First-principles data

hexagonal lanthanum nickel palladium boride (LaNi3PdB) (P6/mmm, no. 191) was studied in DFT-r2SCAN, where its σ_abs/V for a small spherical nanoparticle in water at λ = 400–700 nm equals 14 μm²/μm³ and its σ_abs/V for a small spherical nanoparticle in water at λ = 700–1350 nm equals 5.3 μm²/μm³.
Within r2SCAN+U shifted to the HSE06 gap, LiCuMnO4 (Imma) is found to have a theoretical onset energy in excess of the band gap Eg of 0.29 eV, a threshold energy for direct absorption of 10 per micrometer of 2.86 eV, a direct absorption coefficient at 589 nm of 0.00 per μm and an ideal solar conversion efficiency of a 0.5 micron thick PV cell without phonon-assisted absorption of 13.7 %.